DFT results

[Sn(C2O4)(OH)3(H2O)]⁻ anion in water, distorted octahedral, singlet, ligand bound by 2 carboxyl O; ligand, in any protonation state: oxalate by B3LYP-D4/C-PCM with no outer waters -> smallest bond length r(Sn–O) to a ligand carboxyl group 2.131 Å, max r(Sn–O) for bound carboxyl O 2.139 Å, minimum Sn–OH bond distance 2.018 Å, Sn–OH bond length (max) 2.025 Å, Sn–OH2 bond length 2.321 Å